DFT results

cubic Fe7 Ga14 Zr9 (Fm-3m) / DFT-PBE / a-axis length: 12.65 Å
MoReTe4, sheet / PW91 / vacuum work function: 4.44 eV
tetragonal Fe6 Ni1 Pt1 (P4/mmm) / DFT-PBEsol / formation energy from the elements: 0.01 eV/atom
B1 GaSb / DFT-r2SCAN / N(E) within ~0.2 eV of E_F: 0.551 states/eV per atom / ⟨v_F⟩: 11.65 10⁵ m/s
rhombohedral C2 Cr1 Ti1 (R-3m), uniaxial strain ∥ [0001]: -2.4% / DFT-PBEsol (remark: without LO-TO splitting) / highest phonon wavenumber at q = 0 (without LO–TO splitting): 740 cm⁻¹
tetragonal In1 Pt1 Sn1 (P4/mmm) / PET-OMat-S (machine-learned potential) / formation energy from the elements: -0.48 eV/atom
Ta3Mo2C5 (Immm), +2% biaxial strain in the (100) plane, other dimensions held / r2SCAN+SOC / N(E) within ~0.2 eV of E_F: 0.453 states/eV per atom
trigonal Ge2 Lu2 O5 (P-3m1) / rVV10 / lowest q = 0 optical phonon frequency ν_opt (minus sign if imaginary): -174.7 cm⁻¹
BaSrTi2O6 (Amm2), at 2 GPa / DFT-PBEsol / electron band mass: 0.59 m0
monoclinic Ge1 N4 Si2 (Cc), under uniaxial strain of -2.4% in the [010] direction, other dimensions fixed / DFT-PBE / uniaxial stress (tension positive): -10.90 GPa
rhombohedral Fe2 O6 Ru1 Sc1 (R3), [0001]–[11-20] shear strain: +1.5% / DFT-PBEsol / largest local spin magnetic moment μ_spin: 3.507 μB / energy difference ΔE with respect to the unstrained lattice: 0.264 meV per atom / shear stress component: 0.629 GPa
monoclinic Ge2 Si3 (C2/m), biaxially strained by +1.2% in the (001) plane / PET-OMAD-S (machine-learned potential) / energy difference ΔE with respect to the unstrained lattice: 2.531 meV per atom / average in-plane normal stress (+ tensile, − compressive): 1.592 GPa